Simulation summary

Calculations on the reactant complex of the gas-phase ligand exchange Nb((CH3)3CN)(N(CH3)2)3 + AlH(CH3)2 → NbH((CH3)3CN)(N(CH3)2)2 + Al(N(CH3)2)(CH3)2 (singlet) with ωB97X-D3(BJ) yield an Al–N separation for the bond created by the reaction of 3.74 Å and a Mayer bond order for the aluminum–nitrogen bond established in the course of the reaction of 0.00.
Calculations on the protolytic cleavage of a ligand from Al(CH3)2Cl by (CH3)2NNH2 yielding Al(CH3N(CH3)NH)(CH3)Cl and CH4 in the gas phase with ωB97X-D3(BJ) yield a distance between the newly bonded Al and N atoms in the first product of 1.82 Å, a Mayer bond order of the new Al-N bond in the first product of 1.43, a Hirshfeld atomic charge of aluminum in product 1 of 0.49 e, a r(H–C) for the bond formed in the second product of 1.10 Å and a MBO of the newly formed H–C bond in product 2 of 1.00.
With ωB97X-D3(BJ), we obtain for the gas-phase protonolysis AlH(CH3)2 + (CH3)2NNH2 → AlH(CH3N(CH3)NH)(CH3) + CH4 a distance between the newly bonded Al and N atoms in the first product of 1.84 Å, a Mayer bond order of the new Al-N bond in the first product of 1.37, a Hirshfeld atomic charge of aluminum in product 1 of 0.45 e, a r(H–C) for the bond formed in the second product of 1.10 Å and a MBO of the newly formed H–C bond in product 2 of 1.00.